Simulation summary

DFT (r2SCAN) run on Yb3B5O12 (space group Pmna, #53) finished: G-modulus = 119 GPa, elastic modulus (E) = 298 GPa
DFT (r2SCAN) run on Sc5Ni4Ge6 (space group Immm, #71) finished: G-modulus = 69 GPa, elastic modulus (E) = 175 GPa
DFT (r2SCAN) run on Dy2Zr2N3 (space group C2/m, #12) finished: G-modulus = 108 GPa, elastic modulus (E) = 264 GPa
r2SCAN+rVV10 run on CsCdBr3 (space group Pnma, #62) finished: G-modulus = 9 GPa, elastic modulus (E) = 24 GPa [experimental value: CsCdBr3 (P63/mmc): shear modulus = 4.5 GPa (single crystal, G44=G55, approximate)]
r2SCAN+rVV10 run on LiInTeSe (space group Cc, #9) finished: G-modulus = 13 GPa, elastic modulus (E) = 35 GPa
DFT (r2SCAN) run on ordered BaZr0.5Ti0.5O3 (space group Fm-3m, #225) finished: G-modulus = 108 GPa, elastic modulus (E) = 267 GPa
r2SCAN+rVV10 run on BiRuTe (space group P21/c) finished: G-modulus = 69 GPa, elastic modulus (E) = 172 GPa
DFT (LDA) run on In2Bi (space group P6_3/mmc, #194) finished: G-modulus = 9 GPa, elastic modulus (E) = 27 GPa
DFT (PBEsol) run on InHf6N3 (space group P2_1/m, #11) finished: G-modulus = 78 GPa, elastic modulus (E) = 203 GPa
r2SCAN+rVV10 run on ZnPdF6 (space group R-3) finished: G-modulus = 32 GPa, elastic modulus (E) = 79 GPa
r2SCAN+rVV10 run on 1:2 ordered perovskite Ba3CaNb2O9 finished: G-modulus = 82 GPa, elastic modulus (E) = 204 GPa
r2SCAN+rVV10 run on Sc2ZnS (space group Cmcm, #63) finished: G-modulus = 52 GPa, elastic modulus (E) = 133 GPa
r2SCAN+rVV10 run on half-Heusler ScAuSn (space group F-43m, #216) finished: G-modulus = 53 GPa, elastic modulus (E) = 135 GPa
DFT (r2SCAN) run on epsilon-Co (space group P4_132, #213) finished: G-modulus = 74 GPa, elastic modulus (E) = 198 GPa [experimental value: Co (P63/mmc): shear modulus = 75 GPa; Co (α): Young's modulus = 210 GPa (298 K)]
DFT (r2SCAN) run on SrMg2As2 (space group P-3m1, #164) finished: G-modulus = 40 GPa, elastic modulus (E) = 95 GPa
DFT (r2SCAN) run on MnNi5 (space group Cmmm, #65) finished: G-modulus = 100 GPa, elastic modulus (E) = 256 GPa